Within LAK, substitutional Y_Hf in an a-HfO₂/a-SiO₂ stack between TiN(001) electrodes with an O excess of 1.7 nm⁻² (interface 1 (with the amorphous HfO₂), 2.6 Å from the electrode's outermost plane, site with 1 N + 6 O neighbours, 8.6×10¹³ per cm²) (remark: one site in one model) is found to have a number of electrons donated to the metal gate by the defect, Bader partitioning of -0.51 and a Bader charge on Y of 2.21 e.